According to r²SCAN on HSE06 geometries, a nearest-neighbor C_Ge–H_i pair in Ge (at the measured lattice, charge 0, spin 1/2, about C3v symmetry, nucleus: Ge with 4 Ge at 2.44 to 2.45 Å, 5.98 Å from the atom with the most spin, mean of 3 alike) (remark: the isotropic part lacks core polarization) has a ⁷³Ge Fermi contact hyperfine interaction of -11.7 MHz and a ⁷³Ge dipolar hyperfine constant T (A∥ = a_iso + 2T) of -1.25 MHz.
At the DD-PBE0 on HSE06 geometries level, a nearest-neighbor F_O–Y_Ge pair in quartz-type GeO2 (charge +1, spin 1/2, about C1 symmetry, nucleus: Ge with 4 O at 1.71 to 1.77 Å, 4.03 Å from the atom with the most spin) (remark: the isotropic part lacks core polarization) shows a ⁷³Ge Fermi contact hyperfine interaction of 0.59 MHz and a ⁷³Ge dipolar hyperfine constant T (A∥ = a_iso + 2T) of -0.05 MHz.
At the PBEsol on HSE06 geometries level, a vanadium interstitial in zincblende GeSi (an ordered alloy, charge 0, spin 1/2, about C3v symmetry, nucleus: Ge with 4 Si at 2.38 to 2.40 Å, 4.91 Å from the atom with the most spin) (remark: the ground state is unsure; the isotropic part lacks core polarization) shows a ⁷³Ge Fermi contact hyperfine interaction of -23.2 MHz and a ⁷³Ge dipolar hyperfine constant T (A∥ = a_iso + 2T) of -1.90 MHz.